Task: estimate the r2SCAN+rVV10 result for C12H8Cl2N2O5 in P-1.
Answer: average volume per atom 10.5 A^3/atom

Task: estimate the r2SCAN+U result for RbTlCoO3 in P-1.
Answer: electron effective mass for density of states calculations 0.51 m_e, N_c at 300 K 9e+18 cm^-3, ΔE to next CB (same spin) 1.45 eV, valence-band hole effective mass 11 m_e, density-of-states mass m_d* for holes 12 m_e and hole effective density of states (Nv) at 300 K 1e+21 cm^-3